CoRu$_{2}$Ir$_{3}$ (space group P2$_{1}$/m)
functional: r²SCAN
Fermi-level DOS projected onto Co 3d orbitals (per eV per Co atom): 1.00
Fermi-level DOS projected onto Ru 4d orbitals (per eV per Ru atom): 0.86
Fermi-level DOS projected onto Ir 5d orbitals (per eV per Ir atom): 0.61

SrPd$_{2}$GeSb (space group P4/nmm)
functional: r²SCAN
Fermi-level DOS projected onto Sr 4d orbitals (per eV per Sr atom): 0.42
Fermi-level DOS projected onto Pd 4d orbitals (per eV per Pd atom): 0.33
Fermi-level DOS projected onto Ge 4s orbitals (per eV per Ge atom): 0.098
Fermi-level DOS projected onto Ge 4p orbitals (per eV per Ge atom): 0.44
Fermi-level DOS projected onto Sb 5s orbitals (per eV per Sb atom): 0.029
Fermi-level DOS projected onto Sb 5p orbitals (per eV per Sb atom): 0.64